compound & case & functional & remark & result \\
\hline
methylated amorphous SiO2 with 2.8 × 10¹⁴ Si-CH3/cm² and 1.4 × 10¹⁴ OH/cm² (SiOCH model) & reaction BuPO3H2 → O2P(OH)Bu* + H* (by O-H scission, opening one of the surface's Si-O bonds; BuPO3H2 = butylphosphonic acid), surface cell area 1.45 nm² & r2SCAN+rVV10 & this method missed its lab check on barriers; a lower path may exist; one patch of a glass that a learned potential made; the slab may have a lower form & activation barrier from the adsorbed state 1.63 eV; transition-state level, with the zero of energy at the separated reactants 0.34 eV \\
otherwise H-covered Ge(110) & reaction SiH3Cl(g) → SiH3* + Cl* (dissociative adsorption) at two bonded surface atoms (bare Ge and bare Ge), 1.36 nm² cell & r2SCAN+rVV10 & this method missed its lab check on barriers & activation energy from the adsorbed state 0.46 eV; ΔE‡ measured from the infinitely separated reactants 0.09 eV; barrier for the reverse reaction 1.69 eV; effective energy barrier (largest climb from any state to any later state on the path) 0.46 eV \\
amorphous Si3N4 with surface densities of 4.3 NH2 and 4.3 NH per nm² & reaction N-H* + HfCp(OMe)3 → N-Hf(C5H5)(OMe)2* + MeOH (HfCp(OMe)3 = (cyclopentadienyl)trimethoxohafnium), surface cell area 1.16 nm² & HSE06-D3(BJ)//r2SCAN+rVV10 & r2SCAN+rVV10 missed its lab check on barriers; its edge-sharing tetrahedra may be unusually reactive; one patch of a glass that a learned potential made; the slab has a lower form & activation barrier from the adsorbed state 0.72 eV; transition-state level, with the zero of energy at the separated reactants -0.64 eV \\
Si0.5Ge0.5(100) fully covered by OH–Si–Ge–H dimers, with the adsorbates on alternating sides of the row & etch step (*Ge)(*GeH)(*Si)Si(OH) + HBr(g) → (*Ge)(*GeH)SiBr(OH) + *SiH (HBr breaking the Si-Si back bond), 1.22 nm² surface cell, reaction at Si breaking its 2.36 Å bond, initial-state bond distances 1.66 Å (O), 2.36 Å (Si), 2.40 Å (Ge) and 2.47 Å (Ge) & r2SCAN+rVV10 & this method missed its lab check on barriers; a lower path may exist; one random arrangement of the alloy; other bonds change too & activation energy from the adsorbed state 1.15 eV; transition-state energy minus the sum of the isolated reactant energies 0.69 eV; reverse activation barrier 1.36 eV \\
Si(111):H (1 H per top Si) & etch step (*Si)SiH2F + HF(g) + H2O(g) → *SiH + H2O(g) + SiH2F2(g) (HF breaking the last Si-Si back bond, with H2O as the proton's relay), cell area 1.15 nm² & rev-vdW-DF2//r2SCAN+rVV10 & r2SCAN+rVV10 missed its lab check on barriers & activation energy from the adsorbed state 0.98 eV; transition-state energy minus the sum of the isolated reactant energies 0.21 eV; reverse activation energy relative to the adsorbed products 1.74 eV \\
HfO2(-111) (monoclinic phase, bare surface) & ligand transfer O* + SOCl2 → O-SOCl* + Cl*, which hands Cl to a top Hf atom (originally bonded to 6 O), 1.31 nm² supercell & ωB97M-V//r2SCAN+rVV10 & not checked against measurements; a higher saddle may lie on the way; the ligand ends on another atom; the saddle covers only a later part of the step & activation energy from the adsorbed state 0.11 eV; relative energy of the transition state, with the separated reactants as zero -1.15 eV; overall activation barrier (maximum energy increase from any state to a subsequent one) 0.11 eV \\
clean TiN(100) & reaction PhSH → SPh* + H* (by S-H scission, on the surface's metal atoms; PhSH = benzenethiol), surface cell area 1.16 nm² & r2SCAN+rVV10 & this method missed its lab check on barriers; a structure isn't fully relaxed & activation barrier from the adsorbed state 0.32 eV; transition-state level, with the zero of energy at the separated reactants -0.88 eV \\
bare Cu(111) & reaction Mo(cht)(CO)3 → Mo(cht)(CO)2* + CO* (Mo(cht)(CO)3 = tricarbonyl(cycloheptatriene)molybdenum), 0.88 nm² cell & r2SCAN+rVV10 & this method missed its lab check on barriers; a higher saddle may lie on the way; the adsorbed molecule has a nearly broken bond & activation barrier from the adsorbed state 0.30 eV \\
bare Mo(110) & reaction imidazole → N2C3H3* + H* (by N-H scission), 1.12 nm² cell & optB88-vdW//r2SCAN+rVV10 & r2SCAN+rVV10 missed its lab check on barriers & activation barrier from the adsorbed state 0.95 eV; transition-state level, with the zero of energy at the separated reactants -1.21 eV \\
clean α-Al2O3(0001) & ligand transfer O* + COCl2 → O-COCl* + Cl*, which hands Cl to a top Al atom (originally bonded to 3 O), 1.37 nm² supercell & RPBE//r2SCAN+rVV10 & not checked against measurements; the barrier may be largely the molecule's release from another site & activation energy from the adsorbed state 0.87 eV; relative energy of the transition state, with the separated reactants as zero 0.62 eV; reverse activation barrier, E_a,rev 2.53 eV \\
fluorine-covered rutile TiO2(110) slab with 5.2 atop and 5.2 bridge-site F atoms per nm² & etch step *TiF2 + HCl(g) → *TiF2-Cl + H (on 1 O) (HCl splitting its H-Cl bond), site containing one Ti center with initial ligands O (1.86, 1.90, 1.90, 2.02 Å) and F (1.97, 1.97 Å), 1.15 nm² slab cell & rev-vdW-DF2//r2SCAN+rVV10 & not checked against measurements; a lower path may exist; a surface atom is also pulled from its site; sensitive to the slab's thickness; the surface is metastable, as it has a lower form & activation energy from the adsorbed state 1.40 eV; relative energy of the transition state, with the separated reactants as zero 1.23 eV; reverse activation barrier, E_a,rev 0.45 eV; overall activation barrier (maximum energy increase from any state to a subsequent one) 1.40 eV \\
(0001)-oriented 4H-SiC whose topmost Si atoms each carry one OH & reaction O-H* + MoCl5 → O-MoCl4* + HCl, surface cell area 0.98 nm² & optB88-vdW//r2SCAN+rVV10 & r2SCAN+rVV10 missed its lab check on barriers; a higher saddle may lie on the way; on the hexagonally stacked one of this polytype's two terraces & activation barrier from the adsorbed state 0.76 eV; transition-state level, with the zero of energy at the separated reactants 0.17 eV \\
amorphous SiBCN containing 8 atomic percent hydrogen (modeled as Si28B24N54C8H10) & reaction Si-N + H2O → Si-OH + H-N of one molecule with one Si-N bond, at the bond giving the lowest saddle point located & r2SCAN on r2SCAN+rVV10 geometries & barely checked against measurements; the glass is a bond-switching model; this glass's gap and easiest reactions may be those of defects; probably about 0.2 eV too low, to judge by coupled cluster on molecules; the molecule may have easier ways to react & barrier height from the molecule's lowest-energy configuration adjacent to the bond 0.22 eV \\
clean W(110) surface & reaction C5H7O2* + H2 → Hacac + H* at a full inhibitor layer of acetylacetone (enol) (bound by Hacac → C5H7O2* + ½ H2; 2.7 per nm²), surface cell area 1.48 nm² & RPBE//r2SCAN+rVV10 & r2SCAN+rVV10 missed its lab check on layers' densities and losses & activation barrier from the adsorbed state 0.72 eV; transition-state level, with the zero of energy at the separated reactants 0.75 eV; largest barrier from a minimum on the path itself 1.47 eV; reaction energy from the separated reactants to the adsorbed products 0.02 eV; net reaction energy with reactants and products at infinite separation -0.20 eV; reaction energy for desorption of the gaseous product -0.22 eV \\
amorphous Si36N22C28H54 (SiCN:H, [H] = 39 at.%) & reaction Si-N + HBr → Si-Br + H-N of one molecule with one Si-N bond, cleavage of one typical 1.77 Å bond between the attacked Si (bonded to 1 N, 3 C) and N (bonded to 3 Si, at 113° and 119° to the cleaved bond) & PBE0-D3(BJ) on r2SCAN+rVV10 geometries & barely checked against measurements; the glass is a bond-switching model; probably about 0.2 eV too low, to judge by coupled cluster on molecules; the highest of 2 saddles; the molecule is no longer intact at the start & barrier height from the molecule's lowest-energy configuration adjacent to the bond 1.58 eV \\
Al(111) bearing 8.2 terrace H per nm² & etch step *AlH2 + *H → AlH3(g) (the Al is an adatom, and takes H from the terrace), 1.10 nm² supercell & rev-vdW-DF2//r2SCAN+rVV10 & not checked against measurements; a higher saddle may lie on the way; other bonds change too & E_a -0.17 eV; reverse activation energy from the adsorbed products 0.19 eV; overall barrier including desorption (largest rise from any state to a later one) 0.86 eV \\
amorphous-phase HfAl2O5 & reaction Al-O + NH3 → Al-NH2 + H-O of one molecule with one Al-O bond, one representative site: d(Al–O) = 1.79 Å, attacked Al neighbors 4 O, leaving O neighbors 1 Al + 2 Hf, ∠Al–O–X = 120°, 128° from this bond & r2SCAN+rVV10 & barely checked against measurements; a learned potential made the glass; other bonds change too; probably about 0.2 eV too low, to judge by coupled cluster on molecules; the search is unsure in glasses with a metal; includes the molecule's move from another atom, where it may react more easily; the attacked bond doesn't fully break; a higher saddle may lie on the way & barrier height from the molecule's lowest-energy configuration adjacent to the bond 2.58 eV \\
amorphous Si2N2O (1.7 NH2/nm², 3.4 OH/nm², 3.4 NH/nm²) & reaction O-H* + GeH4 → O-GeH3* + H2, surface cell area 1.18 nm² & HSE06-D3(BJ)//r2SCAN+rVV10 & r2SCAN+rVV10 missed its lab check on barriers; its edge-sharing tetrahedra may be unusually reactive; one patch of a glass that a learned potential made; the slab has a lower form & activation barrier from the adsorbed state 1.69 eV; transition-state level, with the zero of energy at the separated reactants 1.34 eV \\
amorphous MoO3 with 4.1 OH per nm² (a model of molybdenum's native oxide) & reaction Mo(NtBu)2(NMe2)2 → Mo(NtBu)2(NMe2)* + NMe2* (Mo(NtBu)2(NMe2)2 = bis(tert-butylimido)bis(dimethylamido)molybdenum), 1.46 nm² cell & HSE06-D3(BJ)//r2SCAN+rVV10 & r2SCAN+rVV10 missed its lab check on barriers; an electron probably moves on adsorption; from a constrained structure, not a true saddle; one patch of a glass that a learned potential made; the adsorbed molecule is an ion & activation barrier from the adsorbed state 1.08 eV \\
β phase of the clean GaAs(001)-c(4×4) surface & reaction Ga(CH3)3(g) → Ga(CH3)2* + CH3* (dissociative adsorption) at the two atoms of one dimer (bare As and bare As), central member of a block of dimers, supercell area 1.28 nm² & HSE06-D3(BJ)//r2SCAN+rVV10 & r2SCAN+rVV10 missed its lab check on barriers & activation energy from the adsorbed state 1.36 eV; ΔE‡ measured from the infinitely separated reactants 0.62 eV; barrier for the reverse reaction 2.01 eV; effective energy barrier (largest climb from any state to any later state on the path) 1.36 eV \\
α-AlF3(01-12) with one added AlF3 unit & ligand transfer F* + SiHCl(CH3)2 → H* + SiFCl(CH3)2, which hands H to the added Al atom (originally bonded to 5 F), 1.92 nm² cell & HSE06-D3(BJ)//r2SCAN+rVV10 & r2SCAN+rVV10 missed its lab check on barriers; a lower path may exist; the barrier may be largely the molecule's release from another site & activation energy from the adsorbed state 1.95 eV; relative energy of the transition state, with the separated reactants as zero 0.92 eV; reverse activation energy from the adsorbed products 1.93 eV; overall barrier including desorption (largest rise from any state to a later one) 1.95 eV \\
clean Ru(0001) surface & reaction Ti(NMe2)4 → C8H23N4Ti* + H* (by C-H scission; Ti(NMe2)4 = tetrakis(dimethylamido)titanium), surface cell area 1.01 nm² & rev-vdW-DF2//r2SCAN+rVV10 & r2SCAN+rVV10 missed its lab check on barriers; crowded by its periodic images & activation barrier from the adsorbed state 0.37 eV; transition-state level, with the zero of energy at the separated reactants -2.65 eV \\